crystal  case  functional  remark  result
clean Si(111)(2×2) with adatoms  band of the Si-Si stretch of SiH3 bonded to Si (mixed with the Si-Si stretch of SiH2 bonded to two Si; motion of the slab's own bonds; one mode per cell) at the reacting site after the step Si2H6(g) → Si2H5* + H* (at an adatom and the nearest rest atom (bare Si and bare Si)), cell covering 1.5 square nanometres  r2SCAN+rVV10  not checked against measurements; the product may have lower forms  absolute IR intensity A per cell (E-field perpendicular to the surface) 0.7 km/mol
α-cristobalite SiO2(101) with 4.9 single silanols per nm²  band of the torsion of OH bonded to Si (one mode per cell) at the reacting site after the step O-H* + HfCp2Cl2 → O-Hf(C5H5)2Cl* + HCl, 1.6 nm² cell  GGA-PBEsol  not checked against measurements; the product may have lower forms; less sure, as it couples to atoms that were held; rough, from few k-points  absolute IR intensity A per cell (E ∥ surface, both directions summed) 94 km/mol
amorphous InGaZnO4 with a surface OH density of 6.9 nm⁻²  band of the Ga-O stretch of OH bonded to Ga and Mo (one mode per cell) at the reacting site before the step O-H* + O-MoO2Cl* → (O)2MoO2* + HCl (earlier: MoO2Cl2 binds at O-H and loses Cl as HCl), cell covering 1.2 square nanometres  GGA-PBEsol  not checked against measurements; one small patch, and a learned potential made the glass; rough, from few k-points  absolute IR intensity A per cell (E ∥ surface, both directions summed) 100 km/mol
pristine Cu(110) slab  band of the antisymmetric C-H stretch of CH3 bonded to Si (6 modes per cell) at the reacting site after the step SiMe3(NMe2) → SiMe3* + NMe2*, cell covering 1.1 square nanometres  r2SCAN+rVV10  not checked against measurements; the product may have lower forms  absolute IR intensity A per cell (E-field perpendicular to the surface) 21 km/mol
Ir(111) with fcc-site O at one-quarter-monolayer coverage in a (2×2) arrangement  band of the C-H stretch of CH2 bonded to two C (the 2nd highest in wavenumber of 3 such; one mode per cell) at the reacting site after the step Ru(EtCp)2 → C14H17Ru* + H* (Ru(EtCp)2 dissociates at a C-H bond of an ethyl's CH3), cell covering 1.0 square nanometres  GGA-PBEsol  not checked against measurements; the product may have lower forms  absolute IR intensity A per cell (E-field perpendicular to the surface) 6.3 km/mol
m-HfO2(001), aminated, with bridging NH2 and bridging OH densities of 3.8 and 3.8 per nm² respectively  band of the bend of OH bonded to two Hf (the higher in wavenumber of 2 such; 3 modes per cell) at the reacting site before the step N-H* + MoO2Cl2 → N-MoO2Cl* + HCl, cell covering 1.1 square nanometres  rev-vdW-DF2  not checked against measurements  absolute IR intensity A per cell (E-field perpendicular to the surface) 1.2 km/mol
pristine Rh(111) slab  band of the antisymmetric Rh-N stretch of N bonded to two C and two Rh (mixed with the skeletal bend at N bonded to two C and two Rh; one mode per cell) at the reacting site before the step NMe2* + H* → HNMe2 (earlier: HNMe2 dissociates at a bond to H), cell covering 1.0 square nanometres  GGA-PBEsol  not checked against measurements  absolute IR intensity A per cell (E-field perpendicular to the surface) 0.0 km/mol
H2S-covered zinc-blende ZnS(110) (one molecule per topmost Zn, degree of dissociation into SH and H equal to 1/3)  band of the S-H stretch of hydrogen-bonded SH2 bonded to Zn (the higher in wavenumber of 2 such; one mode per cell) at the reacting site before the step S-H* + HfCl4 → S-HfCl3* + HCl, cell covering 1.2 square nanometres  r2SCAN+rVV10  not checked against measurements  absolute IR intensity A per cell (E-field perpendicular to the surface) 37 km/mol
ruthenium(0001) carrying a quarter monolayer of oxygen in hcp hollows, (2×2)  band of the C-C stretch of CH bonded to two C and Pt (mixed with the bend of CH bonded to two C and Pt; the 2nd highest in wavenumber of 3 such; 2 modes per cell) at the reacting site after the step Pt(MeCp)Me3 → Pt(MeCp)Me2* + Me*, cell covering 1.0 square nanometres  r2SCAN+rVV10  not checked against measurements; the product may have lower forms  absolute IR intensity A per cell (E-field perpendicular to the surface) 1.7 km/mol
hydroxylated α-Al2O3(0001), with 15.3 bridging OH per nm²  band of the bend of OH bonded to two Al (the highest in wavenumber of 3 such; one mode per cell) at the reacting site after the step O-SiMe3* + Al2Me6 → O-Al2Me5* + SiMe4 (earlier: SiMe3(NMe2) binds at O-H and loses NMe2 as HNMe2), 1.4 nm² cell  r2SCAN+rVV10  not checked against measurements; the product may have lower forms  absolute IR intensity A per cell (E-field perpendicular to the surface) 5.8 km/mol
hexagonal-phase La2O3(0001), bare  band of the symmetric Si-C stretch of CH3 bonded to Si (one mode per cell) at the reacting site after the step SiMe3(NMe2) → SiMe3* + NMe2*, cell covering 1.2 square nanometres  GGA-PBEsol  not checked against measurements; the product may have lower forms  absolute IR intensity A per cell (E-field perpendicular to the surface) 0.1 km/mol
half a monolayer of O in threefold-hollow sites on Mo(110), 2×1  band of the antisymmetric Mo-O stretch of O bonded to three Mo (the higher in wavenumber of 2 such; 8 modes per cell), cell covering 1.1 square nanometres  r2SCAN+rVV10  not checked against measurements  absolute IR intensity A per cell (E-field perpendicular to the surface) 0.9 km/mol